Computed values

## Mg2Zr3O8 (P63mc)
PBE results
average volume per atom: 12.9 Å³/atom